{"formula": "H diffusion along the coincidence interface of Ru(0001) with two sheets of graphene", "case": "13:16 coincidence cell, 13.9° rotation, graphene strained -1% and -1%", "xc": "r2SCAN+rVV10", "remark": "the same calculation in r2SCAN missed its lab check; an idealized interface", "segregation energy from the energetically most favorable site in bulk ruthenium (negative if exothermic) [eV]": -0.49}
{"formula": "(21-31) twin boundary in hcp ruthenium containing chlorine impurities", "case": "solute coverage 1.07 atoms/nm²", "xc": "RPBE", "remark": "the same calculation in r2SCAN missed its lab check", "solute segregation energy from its most stable site in bulk Ru to the most favourable segregation site (negative for exothermic segregation) [eV]": -2.21}